Calculations on fluorine substituting for sulfur (F_S) (next to 3 Cr) in SrCuCrS3 in P2_1/m (8.33% F) with r2SCAN+rVV10 yield a net spin moment of the cell of 13 μB and a largest spin moment on one atom of 3.180 μB.
With vdW-DF2, we obtain for TaMo2Se4S2 in Cm a density of states within about 0.4 eV of the Fermi level of 0.385 states/eV per atom.
With r2SCAN meta-GGA, we obtain for a neutral Al vacancy in Ga2AlPSb2 in I-4m2 (30-atom cell, from the pure elements) a formation energy of 2.38 eV.
Calculations on manganese substituting for indium (Mn_In) (3-fold site) in In3Se4 in R-3m (1 in 12) with rVV10 yield a density of states within about 0.4 eV of the Fermi level of 0.212 states/eV per atom, a spin polarisation near the Fermi level of 9.59 %, a net spin moment of the cell of 4.793 μB and a largest spin moment on one atom of 4.176 μB.